First-principles data

1. Hf$_2$MnPt$_9$ in No. 123: r²SCAN shear modulus 99.6 GPa, Young's modulus 262 GPa, Poisson ratio 0.32, density 19.1 g/cm³, hydrostatic bulk modulus 240 GPa, universal anisotropy index 0.40